DFT-LDA predicts that Cd_Cu in Cu2GeMgTe4 in I-42m (1 out of 8) (remark: doubtful: it includes the strain energy of another functional's geometry) has a substitution energy of -0.28 eV. r2SCAN+SOC predicts that Ta_Nb (site 1 of 2) in Nb-W-Mo compound Nb2WMo4 in R3m (1 out of 8) has a substitution energy of -0.14 eV. GGA-PBEsol predicts that Al substituting for B in SrInB2O6 in R-3 (1 in 8) has a substitution energy of -0.16 eV. DFT-LDA gives S_O (site 3 of 4) in Ge2O12Y5 in C2/m (1 out of 24) (remark: doubtful: it includes the strain energy of another functional's geometry) a substitution energy of 1.92 eV. r²SCAN gives Sr_K in potassium lanthanum tantalum oxide KLa2TaO6 in R3 (1 out of 4) (remark: doubtful: the cells may differ in a second way, such as a distortion that only some of them made, so their differences needn't come from the stated change) a substitution energy of -1.22 eV. PET-OMAD-S (machine-learned potential) predicts that Pb_Sn in Ti-Pt-Sn compound Ti6PtSn2 in P-62m (1 out of 6) has a substitution energy of 0.87 eV. PET-OMat-S (machine-learned potential) predicts that Ge_Sb in Ga2S4Sb in I4/m (1 out of 4) has a substitution energy of 0.17 eV. GGA-PBEsol gives Zn_Nb in β-W-type InNb3 (1 out of 24) a substitution energy of 0.01 eV. r²SCAN predicts that Pt_Pd (9-fold site) in Ca-Pd-Ga compound CaPd4Ga6 in P-6m2 (1 out of 12) has a substitution energy of -0.45 eV. HSE predicts that Bi_Te (4-fold site) in MoS4Sn3Te4 in Cm (1 out of 8) has a substitution energy of 0.45 eV. PET-OMAD-S (machine-learned potential) gives Na_Zr in zirconium diboride in P-3m1 (1 out of 18) a substitution energy of 4.42 eV. HSE predicts that Zr substituting for Nb in Ti3Ta4NbC4 in P3m1 (1 in 4) (remark: doubtful: it includes the strain energy of another functional's geometry) has a substitution energy of 0.32 eV. GGA-PBEsol predicts that Sb_Te (site 4 of 4) in ordered Hg0.25Zn0.75Te in P1 (1 out of 16) has a substitution energy of 1.21 eV. r2SCAN+rVV10+SOC predicts that Pb_Cu in wurtzite-stannite Cu2MgS4Si (1 out of 8) has a substitution energy of 2.59 eV. r²SCAN gives S_O in barium lanthanum rhodium oxide Ba2LaRhO6 in Fm-3m (1 out of 18) a substitution energy of 2.49 eV. r2SCAN+rVV10 predicts that Al_Ge in GeO8TiZr2 in I-4 (1 out of 4) has a substitution energy of -1.00 eV. HSE gives Sc_Hf in Hf-Pd-Ag compound HfPd2Ag in P4/mmm (1 out of 8) a substitution energy of -0.59 eV. r2SCAN+D3(BJ)-ATM gives Al_Ga in ordered In0.6Ga0.4N in I-4m2 (1 out of 10) a substitution energy of -1.82 eV. PET-MAD-S 1.6 (machine-learned potential) gives Sn_P (site 3 of 3) in ordered Ga0.6Al0.4P in C2 (1 out of 15) a substitution energy of 2.71 eV. r²SCAN predicts that Sc_Y (site 2 of 2) in As5SY6 in C2/m (1 out of 18) has a substitution energy of 0.64 eV. GGA-PBEsol gives O_C (next to 3 Nb and 3 V) in tantalum niobium vanadium carbide TaNb4VC3 in P3m1 (1 out of 12) a substitution energy of -2.46 eV. GGA-PBEsol gives Cu_Ca in orthorhombic calcium titanate (1 out of 8) a substitution energy of 6.77 eV. HSE predicts that Te_S (site 3 of 3) in Cd5S5SeZn in R3 (1 out of 10) (remark: doubtful: it includes the strain energy of another functional's geometry) has a substitution energy of 0.69 eV. AM05 predicts that N_O (site 1 of 4) in hafnium tungsten ruthenium oxide HfW2RuO8 in Cmm2 (1 out of 16) (remark: doubtful: it includes the strain energy of another functional's geometry) has a substitution energy of 2.41 eV. r²SCAN predicts that P_C in CHfN2Nb2 in I4mm (1 out of 5) has a substitution energy of 1.66 eV. r²SCAN predicts that Cu_Al in aluminum diboride in P6/mmm (1 out of 8) has a substitution energy of 0.54 eV. HSE predicts that Re substituting for In in Bi2Te3-type In2Te3 in R-3m (1 in 14) (remark: doubtful: it includes the strain energy of another functional's geometry) has a substitution energy of 1.38 eV. PET-OMat-S (machine-learned potential) predicts that In substituting for Sn in TlSn2Br5 in Fmmm (1 in 8) has a substitution energy of 0.34 eV. HSE gives Te_Cl in ClLuO4W in P-1 (1 out of 4) (remark: doubtful: it includes the strain energy of another functional's geometry) a substitution energy of 3.27 eV. MACE-MPA-0+D3(BJ) (machine-learned potential) gives I substituting for Se in Ga2SeS in R3m (1 in 7) a substitution energy of 0.33 eV. GAM gives P_Ge in GeO8Zr3 in I-42m (1 out of 4) (remark: doubtful: it includes the strain energy of another functional's geometry) a substitution energy of 0.33 eV. GGA-PBEsol gives Sc_Ca in calcium metagermanate perovskite in Pnma (1 out of 8) a substitution energy of -0.02 eV.